Relaxed structures from a DFT study of Al on In's site at the P core of the 30° Shockley partial in InP (F-43m)

They can include metastable forms and reference structures, such as a clean host or a free molecule. Learned potentials proposed many of the starting structures, and made any amorphous part.

The defect in the dipole's cell (AlIn287P288, charge +2), relaxed in r2SCAN:
576
Lattice="22.3452 -20.4671 0.9988 21.172 20.4671 -0.9253 0 0 16.707" pbc="T T T"
P 13.007 9.782 -0.398
P 27.541 9.807 -0.254
In 15.434 10.629 -0.278
In 29.941 10.682 -0.346
P 15.466 13.197 -0.261
P 17.894 6.383 -0.223
P 25.154 6.385 -0.187
In 20.312 7.225 -0.186
In 27.553 7.251 -0.24
P 20.287 9.782 -0.207
In 22.7 10.629 -0.201
P 22.708 13.185 -0.168
In 17.894 14.04 -0.181
In 25.116 14.034 -0.201
P 22.813 2.97 -0.097
In 17.964 3.829 -0.148
In 25.211 3.829 -0.114
P 17.961 16.601 -0.096
P 25.13 16.589 -0.121
In 20.389 17.469 -0.07
In 15.851 0.426 0.041
In 22.946 0.417 0.037
P 13.514 -0.508 0.143
P 18.294 -3.83 0.209
In 20.701 -2.983 0.177
In 13.523 -3.068 0.295
In 27.979 -3.001 0.264
P 30.524 -7.243 0.404
P 32.976 -3.766 0.407
Al 11.172 -6.518 0.493
In 32.945 -6.355 0.502
P 11.217 -4.167 0.491
P 8.889 -7.233 0.61
In 6.348 -3.011 0.736
In 35.418 -2.934 0.837
P 6.394 -0.449 0.868
In 4.061 0.466 0.984
P 42.936 -0.436 1.077
In 40.543 0.43 1.134
P 35.587 -0.385 1.217
P 4.409 2.999 1.24
In 6.866 3.819 1.304
P 6.923 6.377 1.422
In 35.923 3.909 1.51
P 9.985 -0.674 1.631
P 35.969 6.453 1.553
In 9.36 7.193 1.621
P 11.892 2.909 1.72
P 33.52 3.133 1.699
In 31.136 7.309 1.718
P 31.131 9.846 1.734
In 11.795 10.656 1.672
In 14.301 3.818 1.849
P 14.245 6.376 1.768
P 28.761 6.395 1.84
P 16.655 9.785 1.819
In 26.318 10.635 1.84
In 28.809 3.841 1.923
P 21.528 6.378 1.91
In 16.668 7.225 1.853
In 23.937 7.228 1.902
P 23.912 9.783 1.884
In 19.076 10.631 1.878
P 19.096 13.191 1.909
P 26.338 13.188 1.862
In 21.513 14.043 1.928
P 31.259 -0.461 2.036
P 19.186 2.975 1.962
P 26.423 2.969 1.977
In 21.596 3.823 1.982
P 21.566 16.602 2.015
In 23.979 17.468 1.992
P 24.167 -0.446 2.132
In 12.245 0.398 2.145
In 19.352 0.427 2.144
In 26.555 0.416 2.116
In 21.938 -16.617 2.238
P 16.951 -0.427 2.191
P 19.524 -17.481 2.28
P 22.003 -14.061 2.33
In 24.422 -13.214 2.339
In 21.988 -6.394 2.345
P 21.923 -3.839 2.27
In 17.098 -2.979 2.301
In 24.333 -2.998 2.284
In 33.498 0.667 2.331
In 17.205 -13.179 2.392
P 24.441 -10.655 2.373
P 17.2 -10.63 2.424
In 19.61 -9.788 2.375
In 26.863 -9.817 2.422
P 26.85 -7.256 2.393
P 19.576 -7.235 2.359
In 14.713 -6.399 2.426
P 29.225 -3.852 2.376
P 14.704 -3.845 2.409
In 31.638 -2.971 2.421
In 12.36 -9.769 2.541
P 12.281 -7.212 2.477
In 29.271 -6.414 2.472
In 9.97 -3.141 2.463
P 31.727 -10.696 2.568
P 34.164 -7.231 2.613
In 7.576 -6.44 2.687
In 36.598 -6.408 2.818
P 7.56 -3.891 2.772
In 7.831 0.41 2.801
P 36.66 -3.841 2.9
In 39.108 -3.01 3
P 2.968 -0.44 3.088
In 0.582 0.436 3.137
P 39.357 -0.457 3.209
In 36.974 0.389 3.291
P 8.139 2.913 3.376
P 37.098 2.968 3.55
In 34.768 7.307 3.648
In 10.594 3.715 3.748
P 10.585 6.3 3.731
In 32.376 4.001 3.819
P 32.347 6.524 3.799
In 13.001 7.203 3.839
P 13.008 9.779 3.778
In 29.922 10.665 3.835
In 27.551 7.243 3.931
P 27.525 9.795 3.922
In 15.433 10.627 3.899
P 15.461 13.194 3.915
P 15.528 2.97 3.975
P 30.041 2.971 3.987
In 17.953 3.819 4.033
P 17.889 6.376 3.955
P 25.152 6.379 3.99
In 20.308 7.225 3.991
P 20.29 9.784 3.968
In 22.704 10.636 3.973
P 22.729 13.196 4.003
In 17.887 14.035 4
In 25.143 14.052 3.965
P 22.817 2.969 4.079
In 25.214 3.825 4.059
P 17.948 16.596 4.091
P 25.191 16.613 4.053
In 20.371 17.461 4.112
P 27.742 -0.456 4.231
P 20.586 -0.437 4.222
In 15.664 0.426 4.242
In 22.978 0.419 4.216
In 30.124 0.396 4.168
P 23.13 -17.475 4.322
In 25.554 -16.615 4.333
In 18.322 -16.616 4.378
P 25.628 -14.059 4.431
In 20.801 -13.203 4.424
P 23.202 -7.244 4.44
In 18.357 -6.389 4.442
P 25.56 -3.851 4.39
P 18.314 -3.837 4.383
In 20.716 -2.989 4.354
In 27.974 -3.003 4.436
P 13.225 -0.435 4.373
P 18.39 -14.058 4.464
In 28.055 -13.219 4.501
P 28.09 -10.655 4.521
P 20.81 -10.645 4.461
In 15.997 -9.784 4.519
In 23.226 -9.801 4.458
P 15.946 -7.236 4.5
In 25.621 -6.409 4.47
In 13.476 -2.984 4.477
P 13.588 -10.618 4.598
In 30.517 -9.811 4.636
P 30.531 -7.233 4.577
In 11.117 -6.358 4.63
P 32.988 -3.738 4.557
In 32.949 -6.33 4.668
P 11.061 -3.771 4.684
P 8.738 -7.255 4.791
In 6.436 -3.005 4.903
In 35.457 -2.982 4.997
P 6.731 -0.445 4.994
In 4.286 0.424 5.129
In 33.599 0.661 5.139
P 42.888 -0.446 5.271
In 40.511 0.435 5.331
P 35.843 -0.471 5.428
P 4.444 2.978 5.405
In 6.886 3.806 5.459
In 35.959 3.929 5.648
P 6.933 6.371 5.584
P 35.977 6.471 5.722
In 9.365 7.195 5.789
In 11.795 10.66 5.844
P 11.843 2.884 5.928
P 33.579 3.11 5.87
P 14.232 6.357 5.95
In 31.135 7.309 5.902
P 31.13 9.845 5.914
In 14.274 3.792 6.038
In 28.813 3.838 6.048
P 28.759 6.393 6.014
In 16.658 7.215 6.029
P 16.651 9.778 5.996
In 26.308 10.626 6.017
P 19.19 2.977 6.135
P 21.526 6.378 6.085
In 23.934 7.225 6.074
P 23.903 9.779 6.06
In 19.073 10.626 6.054
P 19.1 13.188 6.084
P 26.303 13.177 6.054
In 21.518 14.043 6.098
P 31.497 -0.376 6.247
P 26.426 2.969 6.153
In 21.598 3.824 6.154
P 21.573 16.603 6.184
In 23.985 17.476 6.152
P 16.972 -0.434 6.289
P 24.169 -0.445 6.328
In 19.365 0.427 6.281
In 26.558 0.417 6.308
In 21.931 -16.611 6.416
P 19.517 -17.476 6.453
P 22.001 -14.054 6.507
In 24.418 -13.199 6.517
P 24.444 -10.642 6.549
P 19.568 -7.229 6.538
In 21.984 -6.392 6.523
P 14.71 -3.852 6.536
P 21.925 -3.837 6.457
P 29.259 -3.824 6.542
In 17.102 -2.984 6.459
In 24.336 -2.997 6.464
In 17.213 -13.17 6.562
P 17.199 -10.621 6.604
In 19.61 -9.782 6.553
In 26.868 -9.804 6.6
P 26.862 -7.241 6.569
In 14.752 -6.404 6.601
In 29.286 -6.392 6.642
In 31.674 -2.918 6.576
In 12.104 0.401 6.566
P 31.729 -10.694 6.741
In 12.372 -9.806 6.693
P 12.352 -7.262 6.679
P 34.163 -7.227 6.782
In 7.532 -6.452 6.902
In 9.928 -3.106 6.913
In 36.602 -6.426 7.003
P 7.53 -3.907 6.995
P 36.662 -3.862 7.09
In 39.103 -3.006 7.187
P 2.996 -0.428 7.185
In 7.681 0.441 7.227
In 0.601 0.437 7.27
P 39.352 -0.451 7.431
In 36.997 0.474 7.489
P 8.091 2.96 7.578
P 9.933 -0.633 7.74
P 37.117 3.023 7.723
In 34.768 7.316 7.821
In 10.562 3.739 7.944
In 32.357 3.945 7.933
P 10.576 6.318 7.91
P 32.362 6.48 7.969
In 12.998 7.21 8.015
P 13.008 9.785 7.952
In 29.908 10.641 8.016
P 15.556 2.976 8.148
P 17.895 6.389 8.131
In 27.541 7.23 8.103
P 20.285 9.784 8.147
P 27.513 9.78 8.099
In 15.437 10.625 8.079
P 15.471 13.192 8.099
P 30.014 3.006 8.158
In 17.967 3.838 8.204
In 25.208 3.823 8.229
P 25.142 6.375 8.167
In 20.312 7.229 8.166
In 22.698 10.63 8.151
P 22.703 13.185 8.186
In 17.899 14.038 8.177
In 25.109 14.036 8.152
P 25.131 16.59 8.233
In 30.19 0.462 8.276
P 22.81 2.967 8.256
P 17.963 16.601 8.268
In 20.392 17.467 8.29
P 20.544 -0.43 8.405
P 27.818 -0.443 8.394
In 15.86 0.443 8.394
In 22.947 0.415 8.396
P 23.137 -17.475 8.49
In 25.564 -16.617 8.493
In 20.702 -2.982 8.532
P 13.523 -0.479 8.496
In 18.355 -16.599 8.559
P 25.631 -14.06 8.597
P 18.396 -14.044 8.642
In 20.808 -13.193 8.603
P 20.816 -10.637 8.638
In 23.232 -9.794 8.637
P 23.208 -7.237 8.616
In 18.359 -6.382 8.63
In 25.629 -6.4 8.644
P 18.296 -3.827 8.564
P 25.581 -3.84 8.565
In 13.55 -3.032 8.649
In 27.999 -2.997 8.602
In 28.062 -13.23 8.668
P 28.09 -10.662 8.694
In 15.986 -9.777 8.699
P 15.948 -7.226 8.7
P 32.967 -3.756 8.73
P 13.572 -10.604 8.795
In 30.516 -9.817 8.81
P 30.526 -7.237 8.752
In 11.178 -6.563 8.838
In 32.945 -6.352 8.843
P 11.229 -4.05 8.847
P 8.741 -7.287 8.972
In 6.349 -3.008 9.088
In 35.417 -3.019 9.16
P 6.392 -0.445 9.223
In 4.059 0.466 9.342
P 35.72 -0.452 9.53
P 42.947 -0.439 9.452
In 40.559 0.434 9.516
P 4.407 3 9.594
In 6.861 3.827 9.657
In 35.989 3.951 9.825
P 6.922 6.384 9.776
In 33.555 0.68 9.936
P 35.971 6.484 9.901
P 9.976 -0.642 9.984
P 33.57 3.162 10.048
In 9.361 7.195 9.975
In 11.796 10.655 10.023
P 11.893 2.919 10.074
P 14.246 6.381 10.122
In 31.144 7.29 10.068
P 31.134 9.829 10.09
In 14.303 3.824 10.203
In 28.794 3.854 10.235
P 28.759 6.402 10.191
In 16.669 7.227 10.21
P 16.656 9.787 10.179
P 23.903 9.781 10.238
In 19.077 10.63 10.235
In 26.309 10.631 10.194
P 26.31 13.184 10.227
P 19.182 2.976 10.314
P 26.419 2.968 10.325
In 21.591 3.825 10.332
P 21.523 6.378 10.263
In 23.93 7.228 10.252
P 19.1 13.19 10.268
In 21.519 14.041 10.289
In 23.982 17.466 10.349
P 21.569 16.6 10.374
P 16.948 -0.426 10.543
P 24.19 -0.442 10.485
P 31.392 -0.432 10.452
In 12.244 0.409 10.498
In 19.347 0.428 10.496
In 26.584 0.419 10.46
P 19.532 -17.475 10.635
In 21.948 -16.613 10.593
P 21.931 -3.834 10.625
In 24.343 -2.995 10.636
P 22.007 -14.056 10.683
In 17.216 -13.166 10.74
In 24.426 -13.208 10.692
P 24.446 -10.648 10.725
In 19.611 -9.781 10.728
P 19.572 -7.228 10.719
P 26.86 -7.244 10.745
In 21.988 -6.39 10.699
P 29.251 -3.831 10.725
In 17.101 -2.978 10.656
P 17.198 -10.619 10.779
In 26.869 -9.809 10.774
In 14.746 -6.399 10.806
In 29.283 -6.403 10.822
P 14.708 -3.845 10.763
In 9.964 -3.106 10.831
In 31.68 -2.994 10.781
P 31.727 -10.694 10.921
In 12.372 -9.803 10.921
P 12.348 -7.258 10.982
P 34.162 -7.23 10.96
In 7.537 -6.436 11.067
P 7.561 -3.887 11.126
In 36.598 -6.418 11.176
In 7.826 0.425 11.153
P 36.648 -3.843 11.26
In 39.097 -3.01 11.355
P 2.972 -0.442 11.45
In 0.588 0.436 11.506
P 39.297 -0.445 11.573
In 36.942 0.486 11.647
P 8.136 2.924 11.729
P 37.105 3.026 11.904
In 34.774 7.302 12.019
In 10.594 3.717 12.103
P 10.585 6.302 12.086
P 32.361 6.479 12.149
P 13.007 9.781 12.132
In 32.325 3.953 12.158
In 13.002 7.204 12.193
In 29.922 10.663 12.184
P 15.527 2.969 12.329
P 29.991 3.007 12.341
P 17.889 6.375 12.31
P 25.147 6.383 12.34
In 20.307 7.224 12.347
In 27.543 7.248 12.28
P 20.291 9.782 12.325
P 27.523 9.798 12.274
In 15.432 10.631 12.257
In 22.704 10.635 12.332
P 15.458 13.2 12.278
In 25.146 14.051 12.339
P 22.811 2.969 12.428
In 17.952 3.818 12.388
In 25.204 3.831 12.404
P 22.731 13.194 12.367
In 17.886 14.038 12.354
P 17.942 16.602 12.445
P 25.193 16.612 12.41
In 30.14 0.472 12.516
In 20.369 17.462 12.467
P 27.785 -0.452 12.576
P 20.582 -0.439 12.57
In 15.661 0.425 12.594
In 22.972 0.419 12.556
P 23.131 -17.474 12.681
In 18.355 -16.599 12.735
In 25.556 -16.614 12.69
P 18.314 -3.839 12.738
P 25.573 -3.843 12.743
In 20.716 -2.991 12.707
P 13.222 -0.437 12.723
P 25.627 -14.058 12.785
P 18.392 -14.045 12.818
In 20.808 -13.195 12.777
P 20.814 -10.639 12.813
In 23.231 -9.796 12.811
P 23.208 -7.238 12.792
In 18.356 -6.392 12.813
In 25.629 -6.404 12.823
In 13.475 -2.986 12.83
In 27.992 -3.006 12.79
In 28.055 -13.219 12.857
P 28.087 -10.655 12.875
In 15.994 -9.786 12.881
P 15.945 -7.239 12.893
P 30.524 -7.237 12.932
P 32.97 -3.768 12.93
P 13.584 -10.624 12.994
In 30.515 -9.816 12.99
In 32.947 -6.364 13.028
P 11.059 -3.771 13.043
P 8.735 -7.257 13.147
In 11.116 -6.359 13.068
In 6.437 -3.003 13.256
P 6.738 -0.444 13.347
In 35.42 -3.008 13.351
In 4.294 0.425 13.486
P 42.862 -0.443 13.626
P 35.694 -0.438 13.716
In 40.479 0.438 13.691
P 4.446 2.979 13.761
In 6.888 3.806 13.818
P 6.933 6.369 13.94
In 35.982 3.937 14.028
P 35.974 6.47 14.092
In 9.364 7.194 14.144
In 33.534 0.68 14.242
P 33.558 3.164 14.246
In 31.137 7.3 14.248
In 11.796 10.655 14.201
P 11.842 2.876 14.283
P 14.231 6.354 14.304
P 31.131 9.837 14.257
In 14.273 3.788 14.393
In 28.776 3.863 14.432
P 21.529 6.377 14.439
P 28.753 6.409 14.365
In 16.657 7.213 14.384
In 23.936 7.226 14.431
P 16.651 9.777 14.351
P 23.909 9.78 14.416
In 19.073 10.625 14.408
In 26.315 10.628 14.375
P 19.098 13.187 14.437
P 26.333 13.179 14.421
P 19.19 2.974 14.488
P 26.404 2.97 14.499
In 21.598 3.823 14.509
In 21.516 14.042 14.455
P 21.573 16.602 14.535
In 23.986 17.477 14.505
P 16.968 -0.439 14.641
P 31.363 -0.446 14.637
In 19.361 0.424 14.632
In 26.541 0.419 14.64
P 24.157 -0.447 14.664
P 19.513 -17.476 14.816
In 21.932 -16.611 14.774
P 21.925 -3.839 14.809
In 17.096 -2.99 14.814
In 24.336 -2.999 14.816
P 21.999 -14.055 14.861
In 17.216 -13.172 14.924
In 24.417 -13.201 14.871
P 24.442 -10.644 14.903
In 19.613 -9.786 14.909
P 19.577 -7.233 14.897
P 26.857 -7.246 14.924
In 21.99 -6.394 14.878
P 14.703 -3.858 14.89
P 29.243 -3.835 14.91
In 12.104 0.39 14.92
P 17.201 -10.625 14.961
In 26.866 -9.809 14.955
In 14.713 -6.409 14.984
In 29.281 -6.407 15.005
In 31.673 -3.005 14.981
P 31.728 -10.695 15.095
In 12.359 -9.773 15.08
P 34.162 -7.232 15.144
P 12.282 -7.218 15.189
In 7.569 -6.453 15.278
P 7.526 -3.909 15.349
In 9.933 -3.138 15.28
In 36.592 -6.403 15.36
P 36.636 -3.83 15.455
In 39.087 -3.005 15.538
P 2.995 -0.428 15.534
In 0.599 0.436 15.615
In 7.694 0.427 15.581
P 39.27 -0.443 15.766
In 36.899 0.468 15.894
P 8.097 2.949 15.932
P 9.941 -0.664 16.097
P 37.095 3.015 16.101
In 34.763 7.307 16.198
In 10.564 3.736 16.298
P 10.576 6.315 16.264
P 32.349 6.49 16.322
In 32.319 3.959 16.366
In 12.998 7.207 16.37
P 15.552 2.962 16.502
P 29.98 3.004 16.509
P 27.739 -0.454 16.733
In 30.095 0.463 16.683
P 23.137 -17.476 16.845
In 25.564 -16.618 16.847
P 20.542 -0.43 16.755
In 18.337 -16.606 16.921
P 25.565 -3.849 16.919
P 18.391 -14.052 17
P 25.63 -14.061 16.951
In 20.804 -13.201 16.958
In 28.061 -13.233 17.023
P 28.089 -10.666 17.049
P 20.815 -10.645 16.992
In 23.23 -9.801 16.991
P 23.207 -7.244 16.971
In 18.36 -6.384 16.982
In 25.624 -6.407 17.001
In 15.987 -9.783 17.056
P 15.952 -7.231 17.053
P 13.575 -10.614 17.151
In 30.515 -9.821 17.166
